Computed values

When a neutral V_W center in orthorhombic WMo2Ru5 [Fmm2] (32-atom cell, chemical potentials of the pure elements) is calculated with DFT (PBEsol), the energy of formation is 3.3 eV.
We ran optPBE-vdW on a neutral V_Se center in orthorhombic Ta3WS6Se2 [Imm2] (24-atom cell, chemical potentials of the pure elements) (remark: doubtful: it includes the strain energy of another functional's geometry) and found that its energy of formation is 2.0 eV.
We ran HSE06+D3(BJ) on a neutral Se_i center in triclinic In7GaSe4S4 [P1] (supercell of 32 atoms) and found that its calculated widest band gap in the vicinity of the Fermi level is 1.272 eV and its calculated energy separation between the highest filled and lowest empty states is 1.272 eV.
We ran r2SCAN meta-GGA on Sr4Mg2Bi3P [Cm] and found that its S-wave velocity of the polycrystalline material is 1.997 km/s and its elastic-constant Debye temperature TD is 204.2 K.
We ran r²SCAN+rVV10 on the (110) surface plane of cubic Fe2CoGe [F-43m] (film thickness 4.0 Å) and found that its workfunction is 4.7 eV.
When orthorhombic LaCo3Rh2 [Cmmm] is calculated with r2SCAN meta-GGA, the net spin moment is 1.1 μ_B/atom.
We ran DFT (PBEsol) on a Pd_Pt center (site 2 of 3) in rhombohedral La3Pt4 [R-3] (site fraction 1/16) and found that its energy of substitution is 0.4 eV.
When monoclinic Si2S3O [C2] is calculated with DFT (PBEsol), the B0 is 29 GPa.
We ran DFT-LDA on tetragonal Ca4GaP [P4/mmm] and found that its average DOS within approximately ±0.4 eV of the Fermi level is 0.510 states/eV per atom, its modulus of rigidity (Hill average) is 20.18 GPa, its Young's modulus (Voigt–Reuss–Hill average) is 51.46 GPa, its single-crystal elastic constant C11 is 60.65 GPa, its single-crystal elastic constant C12 is 40.13 GPa and its single-crystal elastic constant C13 is 14.42 GPa.
When the (100) surface of ScPd4Au3 [I4/mmm] (8.2 Å film) is calculated with DFT (PBEsol), the conduction band minimum below the vacuum level is 4.9 eV.
When a neutral Te vacancy (site 2 of 4) in Ge4Sb2Te7 [R-3m] (52-atom cell, from the pure elements) is calculated with DFT-LDA (remark: doubtful: it includes the strain energy of another functional's geometry), the energy of formation is 1.6 eV.
When the (100) surface plane of monoclinic In6GaSn2 [C2/m] (film thickness 18.6 Å) is calculated with BEEF-vdW, the workfunction is 4.2 eV.
When the (100) surface plane of orthorhombic MnFe7 [Cmmm] (film thickness 5.6 Å) is calculated with HSE06 hybrid DFT, the workfunction is 3.5 eV.
We ran r²SCAN+rVV10+SOC on an In_Al center in cubic PdAl2 [Fm-3m] (site fraction 1/32) (remark: doubtful: it includes the strain energy of another functional's geometry) and found that its energy of substitution is 0.5 eV.
We ran PET-OMat-S (machine-learned potential) on orthorhombic Pd8AgZn2 [Immm] and found that its volume is 16 Å^3/atom.
When tetragonal Sr4Mg5La [P4/mmm] is calculated with MS-B86bl (remark: doubtful: it includes the strain energy of another functional's geometry), the heat of formation is 0.0 eV/atom.
When tetragonal Zr2Si2TeS [P4mm] is calculated with PET-OMat-S (machine-learned potential), the single-crystal elastic constant C44 is 39.69 GPa, the Poisson's ratio from the Hill-averaged bulk and shear moduli is 0.220, the vL (polycrystal) is 5.068 km/s, the S-wave velocity of the polycrystalline material is 3.038 km/s and the elastic-constant Debye temperature TD is 368.9 K.
We ran DFT-LDA on a neutral F_i center in trigonal CsGeO6I [P312] (27-atom cell, chemical potentials of the pure elements) (remark: doubtful: it includes the strain energy of another functional's geometry) and found that its energy of formation is 0.1 eV.
We ran PET-MAD-S 1.6 (machine-learned potential) on Hg3ZnSe4 [I-42m] and found that its volume is 28 Å^3/atom.
When a two-dimensional crystal of monoclinic Ga2Se3 [C2/m] (2 layers thick) is calculated with HSE06+D3(BJ), the conduction-band effective mass is 0.20 m₀.
We ran DFT (PBEsol) on a P_C center in tetragonal TaC [I4/mmm] (-1.6% biaxial strain in the (001) plane, 1/16 doping) and found that its average DOS within approximately ±0.4 eV of the Fermi level is 0.289 states/eV per atom.
We ran rev-vdW-DF2 on tetragonal Pt4Au5 [I4/mmm] and found that its average DOS within approximately ±0.4 eV of the Fermi level is 0.815 states/eV per atom.
We ran TASK on a (100) surface slab of CsRbCaCl4 (thickness ≈ 8 Å, Ba substituted for the outermost Ca) (remark: doubtful) and found that its calculated smallest direct gap is 6.423 eV.
We ran r2SCAN meta-GGA on a neutral Sc-on-Pt antisite (next to 2 Si) in Sc3Pt7Si4 [P-1] (28-atom cell) and found that its greatest distance moved by any host atom is 0.202 angstrom.
When trigonal Co4Pd3 [P3m1] is calculated with HSEsol, the average DOS within approximately ±0.4 eV of the Fermi level is 0.439 states/eV per atom, the electron spin polarization in an energy window around EF is -48.71 % and the largest single-site spin moment (m_max) is 2.312 Bohr magnetons.
We ran DD-RSH-CAM on a P_Se center (site 2 of 4) in trigonal Cd3SSe2 [P3m1] (8.33% P-doped) (remark: doubtful) and found that its calculated widest band gap in the vicinity of the Fermi level is 1.171 eV, its total spin moment per cell is 0.000 Bohr magnetons and its largest single-site spin moment (m_max) is 0.000 Bohr magnetons.
We ran HSE06 hybrid DFT on the (10-11) surface plane of rhombohedral Mo3N2 [R-3m] (film thickness 9.8 Å) and found that its calculated VBM–CBM gap is 0.0 eV.
When triclinic Li2HPS4 [P1] is calculated with HSE06 hybrid DFT, the calculated VBM–CBM gap is 3.7 eV.
We ran WC on a neutral P_Ga center (site 1 of 2) in orthorhombic InGa2AlP4 [Amm2] (supercell of 32 atoms) and found that its calculated energy separation between the highest filled and lowest empty states is 0.000 eV.
We ran r2SCAN meta-GGA on a Bi_S center (next to 3 Pt) in a sheet of VPt3S2Se6 (site fraction 1/6) and found that its a-axis length is 3.619 angstrom, its b-axis lattice constant is 12.34 angstrom, its thickness excluding van der Waals radii is 3.180 angstrom, its ⟨d⟩ from the doped site to its 3 NNs is 2.720 angstrom and its change in the in-plane area per atom is 0.888 %.
We ran HSE06 hybrid DFT on the (11-20) surface plane of rhombohedral Y2PtTe [R3m] (film thickness 10.3 Å) (remark: doubtful: it includes the strain energy of another functional's geometry) and found that its γ_surf is 1.0 J m⁻².
We ran r2SCAN meta-GGA on Nb substituting for Hf in Hf2Ni2AlSb [Fdd2] (1 in 8) and found that its a-axis length is 8.444 angstrom, its b-axis lattice constant is 8.435 angstrom, its cell length c is 11.94 angstrom, its ⟨d⟩ from the doped site to its 10 NNs is 2.799 angstrom and its lattice volume change on a per-atom basis is -0.809 %.